Computed values

PBE+SOC run on tetragonal Cs2InBiBrCl5 [I4mm] (remark: doubtful: it includes the strain energy of another functional's geometry) finished: ΔH_mix relative to Cs2InBiCl6 (Fm-3m) and Cs2InBiBr6 (Fm-3m) = 0.600 meV per atom